First-principles data

Ge2Sn2TeSSe2 (space group Cm) (at 1 GPa) was studied in TPSS, where its calculated Eg^dir equals 0.473 eV.
Within OFR2, As₂SnTeSe₄ (space group P1, no. 1) (remark: doubtful) is found to have a hole effective mass (harmonic mean over directions) of 0.543 m0.